First-principles data

Crystal, Symmetry, Case, Method, Isotropic surface stress f (tensile positive) [N/m]
L21 Ru2NbAl (110), -, "Ru2NbAl-terminated, with Ru2NbAl beneath", r²SCAN, 3.5
Y3Ru (001), "Pnma, no. 62", "terminated by 2 Y, with Y beneath", r²SCAN, 1.3
C11H10Cl2CuIN2S2 (100), "P-1, no. 2", "terminated by H (out of CH), with S (out of CS), C (out of CH), H (out of CH), H, C, S, C (out of CS), C, C (out of CH) and H beneath", r2SCAN+rVV10, 0.1
ditungsten nitride (0001), "P63/mmc, no. 194", "terminated by half a plane of N, with W beneath", r²SCAN, 0.8